Formula  Symmetry  System  Functional  Remark  Result
AlN  -  nearest-neighbor V_N–V_Al pair, spin magnetic moments of 0 and 1 μB in charge states +2 and +1, respectively  DD-r²SCAN  the spin is unsure; may be a broken-symmetry spin state  (2+/+) level relative to the valence band maximum 1.76 eV; (2+/+) level's depth below the conduction band minimum 4.89 eV
Al8SbAs7  F-43m  Ru_Al center, site 16e of an ordered alloy, neighbours 3×As and 1×Sb, ⟨d⟩ = 2.49 Å  DD-RSH-CAM  less sure for a partly filled d or f shell  (+/0) level relative to the valence band maximum 0.74 eV; (+/0) level's depth below the conduction band minimum 1.04 eV; (0/-) level relative to the valence band maximum 1.24 eV; (0/-) level's depth below the conduction band minimum 0.54 eV
α-Al2O3  R-3c  interstitial Fe, in its lowest form at each charge  r2SCAN  the spin is unsure; not checked against measurements  (2+/+) level relative to the valence band maximum 4.10 eV; ∂(ε(+2/+1) − E_VBM)/∂P 9 meV/GPa; linear pressure coefficient of E_CBM − ε(+2/+1) 41 meV/GPa
HfZrO4  Pc  nearest-neighbor W_Hf–N_O pair, alloy with ordered site occupancies, energetically preferred defect structure taken separately for each charge  r2SCAN  not checked against measurements  (+/0) level relative to the valence band maximum 3.03 eV; ∂(ε(+1/0) − E_VBM)/∂P 27 meV/GPa; linear pressure coefficient of E_CBM − ε(+1/0) -14 meV/GPa
cubic Sc2O3  -  N_O center, spin magnetic moments of 1 and 0 μB in charge states 0 and -1, respectively  HISS  this method missed its lab check  (0/-) level relative to the valence band maximum 2.93 eV; (0/-) level's depth below the conduction band minimum 3.72 eV
tetragonal BaTiO3  P4mm  Al_Ti center  HSE06  the perfect host is probably unstable at 0 K; the host's gap is unsure; not checked against measurements  (+/-) level relative to the valence band maximum 0.71 eV; (+/-) level's depth below the conduction band minimum 2.64 eV
HfSiO4  I41/amd  Bi on Hf's site, net spin 1 μB at charge 0 and 0 μB at charge -1  DD-r²SCAN  -  (0/-) level relative to the valence band maximum 2.71 eV; (0/-) level's depth below the conduction band minimum 5.87 eV
interstitial Pd inside the layer in free-standing monolayer 2H-MoSe2  -  -  dielectric-dependent range-separated hybrid r²SCAN  the defect holds the carrier little better than the perfect sheet does; the same atoms are lower as another defect; such values missed their lab check  (-/2-) level relative to the valence band maximum 2.63 eV; (-/2-) level's depth below the conduction band minimum -0.19 eV; position of the -1/-2 defect transition level relative to E_vac -3.36 eV